Simulation summary

## free pair of neutral zirconium and rhenium atoms, lowest electronic state found, relative to the separate atoms
scalar-relativistic MP2 results
remark: not checked against measurements; lacks spin-orbit coupling, which matters here
interatomic potential at 1.1 Å: 131.2 eV
interatomic potential at 1.2 Å: 77.60 eV
interatomic potential at 1.3 Å: 44.28 eV

## free pair of neutral boron and barium atoms, lowest electronic state found, relative to the separate atoms
scalar-relativistic MP2 results
remark: not checked against measurements
interatomic potential at 0.15 Å: 9154.8 eV
interatomic potential at 0.2 Å: 5310.3 eV
interatomic potential at 0.25 Å: 3295.9 eV
interatomic potential at 0.3 Å: 2173.6 eV
interatomic potential at 0.35 Å: 1515.8 eV
interatomic potential at 0.4 Å: 1102.3 eV

## an isolated pair of neutral Ar and Br atoms, lowest electronic state found, relative to the separate atoms
scalar-relativistic Hartree-Fock results
remark: not checked against measurements
interatomic potential at 0.2 Å: 11571.2 eV
interatomic potential at 0.25 Å: 7079.3 eV
interatomic potential at 0.3 Å: 4605.6 eV
interatomic potential at 0.35 Å: 3172.0 eV
interatomic potential at 0.4 Å: 2290.9 eV
interatomic potential at 0.45 Å: 1681.6 eV

## free pair of neutral manganese and selenium atoms, lowest electronic state found, relative to the separate atoms
scalar-relativistic Hartree-Fock results
remark: not checked against measurements
interatomic potential at 0.25 Å: 8933.5 eV
interatomic potential at 0.3 Å: 5839.8 eV
interatomic potential at 0.35 Å: 4021.2 eV
interatomic potential at 0.4 Å: 2719.6 eV
interatomic potential at 0.45 Å: 1895.5 eV
interatomic potential at 0.5 Å: 1366.3 eV

## free pair of neutral vanadium and bromine atoms, lowest electronic state found, relative to the separate atoms
scalar-relativistic LDA results
remark: not checked against measurements
interatomic potential at 2 Å: -3.727 eV

## free pair of neutral neon and hafnium atoms, lowest electronic state found, relative to the separate atoms
scalar-relativistic LDA results
remark: not checked against measurements; lacks spin-orbit coupling, which matters here
interatomic potential at 1.4 Å: 11.93 eV
interatomic potential at 1.5 Å: 7.522 eV
interatomic potential at 1.6 Å: 4.794 eV
interatomic potential at 1.8 Å: 1.992 eV
interatomic potential at 2 Å: 0.857 eV
interatomic potential at 2.2 Å: 0.376 eV

## free pair of neutral carbon and ruthenium atoms, lowest electronic state found, relative to the separate atoms
scalar-relativistic CCSD(T) results
remark: not checked against measurements
interatomic potential at 0.15 Å: 8712.1 eV
interatomic potential at 0.2 Å: 5138.0 eV
interatomic potential at 0.25 Å: 3268.8 eV
interatomic potential at 0.3 Å: 2145.5 eV
interatomic potential at 0.35 Å: 1454.9 eV
interatomic potential at 0.4 Å: 1019.8 eV

## free pair of neutral helium and thallium atoms, lowest electronic state found, relative to the separate atoms
scalar-relativistic ωB97M-V results
remark: not checked against measurements
interatomic potential at 0.35 Å: 750.3 eV
interatomic potential at 0.4 Å: 531.7 eV
interatomic potential at 0.45 Å: 384.6 eV
interatomic potential at 0.5 Å: 283.9 eV

## an isolated pair of neutral Fe and Ge atoms, lowest electronic state found, relative to the separate atoms
scalar-relativistic Hartree-Fock results
remark: not checked against measurements
interatomic potential at 0.6 Å: 716.1 eV
interatomic potential at 0.7 Å: 432.1 eV
interatomic potential at 0.8 Å: 267.1 eV
interatomic potential at 0.9 Å: 165.8 eV
interatomic potential at 1 Å: 104.3 eV
interatomic potential at 1.1 Å: 66.54 eV

## homonuclear pair of neutral germanium atoms in isolation, lowest electronic state found, relative to the separate atoms
scalar-relativistic PBE0 results
remark: not checked against measurements
interatomic potential at 1.2 Å: 39.57 eV
interatomic potential at 1.3 Å: 24.66 eV
interatomic potential at 1.4 Å: 15.02 eV
interatomic potential at 1.5 Å: 8.687 eV
interatomic potential at 1.6 Å: 4.536 eV
interatomic potential at 1.8 Å: 0.115 eV

## an isolated pair of neutral K and Mo atoms, lowest electronic state found, relative to the separate atoms
scalar-relativistic MP2 results
remark: not checked against measurements
interatomic potential at 0.8 Å: 315.0 eV
interatomic potential at 0.9 Å: 194.1 eV
interatomic potential at 1 Å: 124.3 eV
interatomic potential at 1.1 Å: 81.99 eV
interatomic potential at 1.2 Å: 54.70 eV
interatomic potential at 1.3 Å: 37.02 eV

## an isolated pair of neutral B and Al atoms, lowest electronic state found, relative to the separate atoms
scalar-relativistic r²SCAN results
remark: not checked against measurements
interatomic potential at 0.07 Å: 8517.0 eV
interatomic potential at 0.1 Å: 5076.9 eV
interatomic potential at 0.125 Å: 3567.5 eV
interatomic potential at 0.15 Å: 2629.6 eV
interatomic potential at 0.2 Å: 1591.4 eV
interatomic potential at 0.25 Å: 1067.1 eV